{"compound": "B for Si in plane 3 (site 1, with 4 Si as neighbours) at a contact of amorphous Ti0.62(Si,Ge)0.38 on Si0.5Ge0.5, sample 3", "method": "r²SCAN (VASP, relaxed)", "energy of segregation from the bulk [eV]": 0.0595, "ΔΦ_Bn [eV]": 0.249, "volume change on adding the dopant [Å³]": -9.82}
{"compound": "As for Si in the film (site 10, with 5 Ti and 2 Si as neighbours) at a contact of amorphous Ti0.50Si0.50 on Si, sample 11", "method": "PET-MAD (a learned potential, unrelaxed)", "energy of segregation from the bulk [eV]": -0.246}
{"compound": "In_Si defect coordinated to 1 Ti and 4 Si at site 1 in plane 2 of Si/a-Ti0.50Si0.50 junction sample 11", "method": "r²SCAN (VASP, relaxed)", "energy of segregation from the bulk [eV]": -1.38, "ΔΦ_Bn [eV]": 0.0217, "volume change on adding the dopant [Å³]": 4.68}
{"compound": "B in a void of the film (site 3, with 1 Ti and 2 Si as neighbours) at a contact of amorphous Ti0.50Si0.50 on Si, sample 6", "method": "r²SCAN (VASP, unrelaxed)", "energy of segregation from the bulk [eV]": 0.111, "ΔΦ_Bn [eV]": 0.0485}